DFT results

Crystal & Symmetry & Case & Theory & Remark & Result \\
\hline
CaMg₂Bi₂(0001)/HfS₂(0001) stack & - & - & r2SCAN+rVV10 & - & ideal work of separation (W_sep) 0.490 J m-2; d_min (film–substrate) 2.62 Å; interface dipole -1.21 eV \\
TaN on a SiGe(100) substrate & - & - & r2SCAN with HSE06 band edges & this method failed a lab check: a barrier's change between two nitrides or other such compounds on Si or Ge & n-type Schottky barrier 0.976 eV; p-type Schottky barrier 0.0588 eV \\
trigonal CaBe₂As₂ & P3̄m1 & start: r²SCAN & G0W0@r2SCAN & - & minimum direct gap from r²SCAN-based G₀W₀ 2.63 eV; lowest direct bandgap relative to the fundamental bandgap (one-shot GW from r2SCAN) 0.91 eV \\
Ir(100)/ZrOS(100) stack & - & - & r2SCAN+rVV10 & - & d_min (film–substrate) 2.06 Å; interface dipole 1.10 eV \\
BiOCl/SnSb₂Te₄ van der Waals heterostructure & - & - & r2SCAN+rVV10 with HSE06 band edges & this method failed a lab check: barrier for holes & VBM of SnSb₂Te₄ relative to BiOCl 3.17 eV \\
C54 titanium digermanide & Fddd & - & r²SCAN & - & enthalpy of formation -0.4 eV/atom \\
monoclinic Sr₂MgTeO₆ & C2/m & - & r²SCAN & - & magnetic moment 0.0 Bohr magnetons per atom \\
orthorhombic CoNi₂ & Cmcm & - & r²SCAN & - & max. atomic moment 2.03 μ_B; volume magnetization μ0M 1.23 T; modulus of the electron spin polarization P(EF) 69 %; energy change from FM to the most stable non-FM ordering 70 meV per magnetic atom \\